Simulation summary

Crystal	Space group	System	Theory	Average DOS within approximately ±0.2 eV of the Fermi level [states/eV per atom]
NbZr₃N₄	Cmmm, no. 65	+6.75% shear strain between [001] and [100]	RPBE	0.399